Simulation summary

Compound  Symmetry  Functional  Result
ZrTa2S6  C2/m  r²SCAN+rVV10  formation energy -1.36 eV per atom
monoclinic Fe2WO5  Cc, #9  r²SCAN+U  total magnetic moment per atom 0.00 μB per atom
trigonal SrCd2As2  P-3m1, #164  G0W0 from r²SCAN (with r²SCAN's spin-orbit coupling added)  calculated direct QP gap (G₀W₀+SOC) 0.90 eV; calculated minimum direct gap minus fundamental gap from G0W0 with spin-orbit coupling 0.00 eV
tetragonal LiSrGa2AlN4  P42/m, #84  r²SCAN+rVV10  volume per atom 11.9 Å³/atom